HSE06 run on Si-I, Cu_Si center (remark: a charge may not be stable; this method missed its lab check) finished: lowest thermodynamically stable charge state = -2 e
ωB97M-V//ωB97X-D3(BJ) run on process HfH₄(g) + e⁻ → HfH₃(g) + H⁺(g) + 2e⁻ (remark: not checked against measurements) finished: thermochemical threshold at 0 K = 16.84 eV
a mean-field microkinetic model on RPBE//rev-vdW-DF2 (worse than guessing on published processes) run on thermal NiSi₂ ALD on Si-terminated NiSi₂(111) with NiCl₂(tmeda) as the nickel precursor and SiH₂Cl₂ as the subsequent co-reactant, doses: 10 Pa for 2 s then 100 Pa for 10 s, with 5 s purges, tmeda: tetramethylethylenediamine (remark: this model missed its lab check; growth from the precursor alone may be false; the model has no sink for the precursor's carbon, so any that stays limits growth; some by-products' volatility is assumed; the precursor may be bound too weakly, as this method favours another spin; saturation is unsure, as dense layers rebuild the surface; no growth of NiSi2; that may be false, as this functional puts deposition too far uphill; not yet steady) finished: net growth per cycle of nickel at a deposition temperature of 200 °C = -0.015 atoms/nm², net growth per cycle of silicon at a deposition temperature of 200 °C = -0.017 atoms/nm², net growth per cycle of nickel at a deposition temperature of 300 °C = 0.00 atoms/nm², net growth per cycle of silicon at a deposition temperature of 300 °C = 0.00 atoms/nm², net growth per cycle of nickel at a deposition temperature of 400 °C = 0.050 atoms/nm², net growth per cycle of silicon at a deposition temperature of 400 °C = 0.0056 atoms/nm²
r2SCAN+rVV10 run on fluorinated bixbyite Y₂O₃(111), F areal density 3.1 × 10¹⁴ cm⁻², reaction Y* + 3 F* + 2 Sn(acac)2(g) → Y vacancy + YF(acac)2(g) + 2 SnF(acac)(g) at a top Y atom (originally bonded to 3 O and 3 F), 1.94 nm² surface cell (remark: this method missed its lab check on which materials etch) finished: overall reaction energy per atom removed = 7.07 eV